First-principles data

At the r2SCAN meta-GGA level, Bi2MnSc6 (P-62m, No. 189) shows a unit-cell parameter a of 7.706 Å and a lattice constant c of 3.998 Å.